PBE gives a sheet of TlGaSSe (remark: doubtful) an ionization potential (IP) of 5.7 eV.

PBE0 predicts that a two-dimensional (2D) nanosheet of Bi1 Ge1 In1 Te4 (remark: doubtful) has an ionization potential (IP) of 5.6 eV.

PBEsol+D3(BJ) predicts that a two-dimensional (2D) nanosheet of Mg2 O1 Se6 Sn1 (remark: doubtful) has an ionization potential (IP) of 6.2 eV.

PBE predicts that a sheet of GeBi2Te4 (+3% biaxial strain in its plane) has an ionization potential (IP) of 5.3 eV.